Task: estimate the TASK result for V_O with 2 Al on 2 neighbouring Hf sites near the m-HfO$_2$(001)/a-SiO$_2$ interface (0.2 Å into the monoclinic HfO2 from interface 1) (remark: one site in one model; includes a wider rearrangement of the stack; the same calculation in HSE06 missed its lab check).
Answer: transition level above valence band of monoclinic HfO2 (-1/-2) 4.44 eV